Computed values

We ran r2SCAN meta-GGA on Ga₂InP₃ in Pmm2, orthorhombic and found that its calculated smallest direct gap is 1.589 eV. We ran PBEsol+D4 on Cs₆OTe₂ in P3̄m1, trigonal (remark: without LO-TO splitting) and found that its highest zone-center phonon is 224 cm-1.